Li2Au2Si (space group C2/m, No. 12) by r²SCAN -> atomic volume 16 Å3/atom
MnRuVO6 (space group P312, No. 149) by r2SCAN+U -> largest site-resolved magnetic moment 3.87 μ_B, volume magnetization μ_0M 0.25 T, Fermi-level spin polarization magnitude 100 %, E(lowest non-FM order) − E(FM) 70 meV per magnetic atom
ScNiGeSi (space group Cmcm, No. 63) by r²SCAN -> formation energy per atom -0.6 eV per atom
KEuCl3 (space group R-3, No. 148) by r2SCAN+rVV10 -> formation energy per atom -2.6 eV per atom
Ra2CePaO6 (space group C2/m, No. 12) by HSE06 -> calculated minimum direct energy gap 2.99 eV
Ac2NiO4 (space group I4/mmm, No. 139), double counting: following, kelvin: 600 by PBEsol+DMFT at 600 K -> percentage of magnetic-ion-derived states at the poorer edge of the DMFT gap E_g, reported as 0 if E_g is zero or set by a wide band 0.0 %
CsLaYbTe3 (space group Cmcm, No. 63) by PBE -> magnetization M 0.0 Bohr magnetons per atom
SrCa3B16O28 (space group Pm) by G0W0@r2SCAN, before the exciton -> calculated G₀W₀ quasiparticle gap (excitonic effects neglected) 10.70 eV